Computed values

ScLiO2 in P63/mmc / HSE / calculated direct gap Eg,dir 5.318 eV / harmonic mean of the directional hole effective masses 1.111 m₀
lead oxide Pb₃O₄ in Pbam, orthorhombic / HSEsol+SOC / calculated direct gap Eg,dir 2.546 eV / harmonic mean of the directional hole effective masses 0.654 m₀
C2H3AuClN in P21/m / HSE06+D3(BJ) / calculated direct gap Eg,dir 4.623 eV / optical transition energy (median) 9.469 eV
Al4S4TeSe in Cm / SCAN+rVV10 / calculated direct gap Eg,dir 1.586 eV